DFT results

With HSE06 on r2SCAN geometries, we obtain for Co replacing Al at a mixed edge–screw threading dislocation with an a+c Burgers vector in AlN in P63mc (Burgers vector 1/3⟨11-23⟩, line along [0001], glide plane (1-100), lowest core structure found, one defect per 10.0 Å of line) (remark: not checked against measurements) a transition level above the bulk valence band (-1/-2, in the bulk) of 5.55 eV.
With PBE0-D3(BJ)/SMD//B3LYP-D4, we obtain for hydrolysis of the W–O bond in the WO3 cluster model WO2(OH)-OWO2OH by H2O in aqueous solution (3 further explicit waters, in pure water, hydrolysis) (remark: this method missed its lab check; the change with temperature is unreliable; the metal has fewer neighbors than in many solids, so may react far more easily than its film; the metal may hold too few waters; ωB97M-V's barriers on metals are below measured ones; forms with a further bridge, which can be much lower, were left out) a log10 of the Eyring rate per bond in s⁻¹ (80 °C, in pure water) of 8.8 and a log10 of the Eyring rate per bond in s⁻¹ (160 °C, in pure water) of 9.3.
With r2SCAN+rVV10, we obtain for O3 adsorbed on bare Ru(10-10) (coverage 1.09 per nm², intact) (remark: at best metastable, as a reacted form is lower in r2SCAN+rVV10) a net Bader charge on the adsorbate of -0.84 e and a work function change on adsorption of 0.48 eV.
With HSE06 hybrid DFT, we obtain for polar orthorhombic (Pca21) ZrO2 with Y on 6.25% of the cation sites and H on 3.12% of the anion sites (stress-free, one quasi-random Zr30Y2O62H2 cell, single domain, axis 1 the long one and 3 along the polarization as counted from fluorite) (remark: not checked against measurements) a piezoelectric constant e33 of -1.26 C/m², a piezoelectric constant e31 of -1.75 C/m², a piezoelectric constant e32 of -1.68 C/m², a piezoelectric constant e15 of -0.27 C/m² and a piezoelectric constant e24 of 0.60 C/m².
With RPBE ΔSCF on r2SCAN+rVV10 geometries, we obtain for a surface Al atom (bonded to 3 Al, and to 3 F of the adsorbate; 1.2 Å above the adsorbate-free surface's top heavy atom) beside the adsorbed product of the step WF5* → WF4* + F* (earlier: WF6 dissociates at its bond to F) on bare Al(111) (coverage 0.91 per nm²) (remark: its lab check passed, but had no case like this; not fully relaxed in its magnetic state; may be in another magnetic state; the product may have lower forms) a core-level Al 2p3/2 binding energy (from the Fermi level, calibrated to one measured line) of 74.58 eV and a core-level Al 2p3/2 binding-energy shift (relative to the substrate's own line) of 1.94 eV.
Calculations on Ge–Sn bond cleavage in GeH2(OH)-SnH3 (a cluster model of GeSn) by F⁻ in aqueous solution (3 further explicit waters, etchant at 1 mol/L, direct path with no adduct) with ωB97M-V/C-PCM//B3LYP-D4 (remark: this method missed its lab check) yield a Gibbs energy barrier at 25 °C (largest rise from the reactants or any minimum reached first) of 100.9 kJ/mol and a log10 of the Eyring rate per bond in s⁻¹ (25 °C, 1 mol/L of etchant) of -4.9.
Calculations on SiMe3Cl adsorbed on GaN(0001), with three F for every four top Ga atoms (coverage 0.95 per nm², intact) with ωB97M-V//r2SCAN+rVV10 (remark: not checked against measurements; the slab has an unscreened polarization field; at best metastable, as a reacted form is lower in r2SCAN+rVV10; a bond of the surface opens) yield an adsorption energy (negative if bound) of -1.28 eV.
Calculations on the reaction Mg-O + NH3 → Mg-NH2 + H-O of one molecule with one Mg-O bond in MgSiO3 in non-crystalline form (at one 1.96 Å bond picked as typical, with the attacked Mg bonded to 4 O, and the leaving O to 1 Si and 3 Mg at angles of 90°, 95° and 156° to the bond) with r2SCAN+rVV10 (remark: barely checked against measurements; a learned potential made the glass; other bonds change too; probably about 0.2 eV too low, to judge by coupled cluster on molecules; the search is unsure in glasses with a metal; the attacked bond doesn't fully break) yield a transition-state energy (relative to the free gas and the empty glass) of 2.08 eV and an activation barrier (from the molecule's lowest state beside the bond) of 1.37 eV.
With r2SCAN meta-GGA, we obtain for Zr on Si's site next to interstitial O in α-quartz SiO2 in P3221 (net spin 2 μB at charge +2 and 1 μB at charge +1) (remark: it has rearranged away from the named sites; such values missed their lab check) a relaxation energy (charge +1, from the geometry of charge +2) of 1.76 eV.
Calculations on vacancy-mediated vanadium diffusion on the W sublattice in bcc W (path: the lowest for long-range travel) with DFT (PBEsol) yield a migration barrier of 1.83 eV.
With rev-vdW-DF2, we obtain for CHCHNH2 on the Ni/Si-terminated NiSi(010) surface (b < a < c setting) a N-H bond length within the adsorbate of 1.03 Å.
With ωB97M-V/SMD//B3LYP-D4, we obtain for the aqueous oxidation of the Si-Si bond of SiH-Si at a corner of a ten-atom cage cut from silicon and capped with H, as on a (111) face (a cluster model of silicon) by H2SO5 (3 further explicit waters, etchant at 1 mol/L, its parts already together, one-step oxidation) (remark: this method missed its lab check) a gas-phase electronic part of the Gibbs energy barrier at 25 °C of 187.6 kJ/mol, a continuum solvation part of the Gibbs energy barrier at 25 °C of -94.7 kJ/mol, a zero-point part of the Gibbs energy barrier at 25 °C of -4.8 kJ/mol, a thermal enthalpy part of the Gibbs energy barrier at 25 °C of 2.0 kJ/mol and an entropic (-TΔS) part of the Gibbs energy barrier at 25 °C of 51.8 kJ/mol.
Calculations on a Si atom (bonded to 1 H at 1.83 Å and 4 C at 1.89 to 1.94 Å; bonded to the added H; 3.8 Å into the 4H-SiC from the interface) at interstitial H (charge -1; 3.7 Å into the 4H-SiC from the interface) in a stack of (11-20) 4H-SiC with a nitrided SiO2 dielectric with r2SCAN ΔSCF on HSE06 geometries (remark: atoms' shifts narrowly missed their lab check; one small model of the interface; the frozen core made Si's shifts 12% too large in test molecules) yield a core-level Si 2p binding-energy shift (relative to the same atom without the defect) of -0.59 eV.
Calculations on the aqueous cleavage of the Si-N bond of Si(NHSiH3)(OH)2-NHSiH3 (a cluster model of silicon nitride) by HF with H3O⁺ (3 further explicit waters, etchant at 1 mol/L, its parts already together, associative path) with ωB97M-V/SMD//B3LYP-D4 (remark: this method missed its lab check) yield an electronic energy of the second intermediate relative to the separated reactants (adduct) of -106.1 kJ/mol, an electronic energy of the second transition state relative to the separated reactants (H transfer) of -91.4 kJ/mol and an electronic energy of the third intermediate relative to the separated reactants (adduct) of -132.9 kJ/mol.
With LAK on r2SCAN geometries, we obtain for Si-doped InAlP2 (P4̅m2), 6.25% Si_P, 1.4×10²¹ cm⁻³ (ordered alloy, periodic array of neutral dopants, at the undoped r2SCAN lattice, no spin-orbit coupling) (remark: not checked against measurements) an energy of the conduction valley at 0.21 of the way from Γ to Z relative to the band edge (undoped host) of 0.137 eV, a change on doping in the energy of the conduction valley at 0.21 of the way from Γ to Z relative to the band edge of 0.001 eV, an energy of the conduction valley at R relative to the band edge (undoped host) of 0.324 eV and a change on doping in the energy of the conduction valley at R relative to the band edge of 0.007 eV.
Calculations on Cd_W in WSi2 in I4/mmm (rich limits set by the pure elements or spontaneous vacancies, ignoring other compounds) with PBEsol on r2SCAN geometries (remark: not checked against measurements; may not be converged with the cell's size) yield a solution energy (W-rich, Cd from bulk Cd) of 4.68 eV and a solution energy (Si-rich, Cd from bulk Cd) of 3.34 eV.